Zn2STe(11-20) surface (R3m), film 8.2 angstroms in thickness by PET-MAD-S 1.6+D3(BJ) (machine-learned potential) => surface formation energy 0.43 J m⁻²
NiZnSn2(10-10) surface (P-3m1), film 14.4 angstroms in thickness by PBE (remark: doubtful: it includes the strain energy of another functional's geometry) => surface formation energy 0.73 J m⁻²